Computed values

According to r2SCAN, intermetallic La2Ni12Zn5 [No. 155] has a calculated energy band gap of 0.0 eV.